Computed values

According to r2SCAN+rVV10, C$_2$H$_4$LiO$_5$P(010) (No. 14) (top layer H, then Li, from the bulk band edges) has an electron affinity χ of 1.5 eV.